gaseous MnMe2⁻, quintet, anion of: dimethylmanganese by ωB97X-D3(BJ) → Hirshfeld charge on the Mn atom -0.05 e, Hirshfeld charge on each methyl ligand -0.48 e, Hirshfeld spin population on the Mn atom 4.08, Hirshfeld spin population on each methyl ligand -0.04
gaseous Mn(EtCp)⁺, sextet, cation of: (ethylcyclopentadienyl)manganese by ωB97X-D3(BJ) → Hirshfeld charge on the Mn atom 0.70 e, Hirshfeld charge on the ethylcyclopentadienyl ligand 0.30 e, Hirshfeld spin population on the Mn atom 4.59, Hirshfeld spin population on the ethylcyclopentadienyl ligand 0.41